Nb2Zr3N5 (R-3m)
functional: DFT (PBE)
crystallographic density D$_x$: 7.602 g/cm³
average nearest-neighbor distance ⟨d$_{NN}$⟩: 2.253 Å
lattice parameter a: 3.199 Å
cell parameter along the c axis: 39.16 Å
mean bond length between the Nb site and its 6 nearest neighbours: 2.230 Å

GeHf$_3$O$_8$ (R3m, #160)
functional: DFT (PBEsol)
crystallographic density D$_x$: 3.731 g/cm³
cell parameter along the c axis: 30.37 Å
mean bond length between the Hf site and its 4 nearest neighbours: 1.927 Å

Na2H2PCl (Pm)
functional: PBE+D3(BJ)
crystallographic density D$_x$: 1.949 g/cm³
average nearest-neighbor distance ⟨d$_{NN}$⟩: 2.086 Å
lattice parameter a: 3.653 Å
b-axis length: 3.513 Å
cell parameter along the c axis: 7.607 Å
∠(a, c) of the conventional cell: 93.23 °

ordered In$_{0.25}$Ga$_{0.75}$S (P3m1, #156)
functional: PBE+D3(BJ)
crystallographic density D$_x$: 4.167 g/cm³
average nearest-neighbor distance ⟨d$_{NN}$⟩: 2.392 Å
lattice parameter a: 3.654 Å
cell parameter along the c axis: 15.58 Å
mean bond length between the S site and its 3 nearest neighbours: 2.392 Å

ordered GaTe$_{0.75}$S$_{0.25}$ (Cmmm, #65)
functional: DFT (PBE)
crystallographic density D$_x$: 5.277 g/cm³
average nearest-neighbor distance ⟨d$_{NN}$⟩: 2.746 Å
lattice parameter a: 6.611 Å
b-axis length: 11.48 Å
cell parameter along the c axis: 11.50 Å
avg. 1NN shell distance (Ga site): 3.174 Å

ordered In$_{0.5}$Al$_{0.5}$N (R-3m, #166)
functional: DFT (PBEsol)
crystallographic density D$_x$: 6.767 g/cm³
average nearest-neighbor distance ⟨d$_{NN}$⟩: 2.139 Å
lattice parameter a: 3.075 Å
cell parameter along the c axis: 15.27 Å
mean bond length between the N site and its 6 nearest neighbours: 2.188 Å

NiAgIn (P3m1, #156)
functional: DFT (PBEsol)
crystallographic density D$_x$: 9.973 g/cm³
average nearest-neighbor distance ⟨d$_{NN}$⟩: 2.670 Å
lattice parameter a: 4.428 Å
cell parameter along the c axis: 5.519 Å
mean bond length between the Ag site and its 14 nearest neighbours: 2.919 Å

Y2Fe2O3S3 (P-4m2)
functional: DFT (PBEsol)
crystallographic density D$_x$: 4.849 g/cm³
average nearest-neighbor distance ⟨d$_{NN}$⟩: 2.134 Å
lattice parameter a: 3.624 Å
cell parameter along the c axis: 11.31 Å
mean bond length between the Fe site and its 5 nearest neighbours: 2.018 Å